{"compound": "gas-phase reaction ReO3Me + NH3 → ReO3(NH2) + CH4", "method": "transition-state theory on ωB97M-V//PBE0-D3(BJ)", "remark": "not checked against measurements; the barrier from the reactants' complex may be much higher", "log10(k_obs/s⁻¹) under pseudo-first-order conditions, 100 Pa co-reactant, 200 °C": -17.0, "log10(k_obs/s⁻¹) under pseudo-first-order conditions, 100 Pa co-reactant, 300 °C": -13.5, "log10(k_obs/s⁻¹) under pseudo-first-order conditions, 100 Pa co-reactant, 400 °C": -11.1}
{"compound": "silicon", "system": "point defect Ca_Si, charge state +1, 1 unpaired electron, off-center Ca", "method": "r²SCAN", "remark": "rough, as its spin state depends on the k-points; rough, as an atom is too loosely held to be harmonic; its structure depends on the supercell's size", "Ca–Si bond-stretching force constant k (2 closest Si among the neighbours of Ca and of its original site) [eV/Å²]": 4.4, "longitudinal spring constant between calcium and its 3rd through 4th nearest silicon atoms among the neighbors of its relaxed and initial positions [eV/Å²]": 2.8}
{"compound": "amorphous SiO2 with 4.1 OH per nm²", "system": "reaction WF6 → WF5* + F* at a full inhibitor layer of bis(dimethylamino)dimethylsilane (bound by SiMe2(NMe2)2 + H* → SiC4H12N* + C2H7N; 2.1 per nm²), less one molecule per cell,, 1.45 nm² cell", "method": "HSE06-D3(BJ)//r²SCAN+rVV10", "remark": "not checked against measurements; a product has no bond to the surface, and might desorb; one patch of a glass that a learned potential made; the reference layer relaxed to a lower form; the slab has a lower form", "final-state energy with products adsorbed, relative to reactants at infinite separation [eV]": -0.97}
{"compound": "gaseous SiMe2(NCO)", "system": "name: (isocyanato)dimethylsilicon", "method": "CCSD(T)//ωB97X-D3(BJ)", "remark": "not checked against measurements", "ionisation energy (vertical) [eV]": 7.71, "adiabatic IE [eV]": 6.55, "EA (vertical) [eV]": 0.86, "adiabatic electron affinity (AEA) [eV]": 1.60, "negative-ion vertical detachment energy [eV]": 2.25}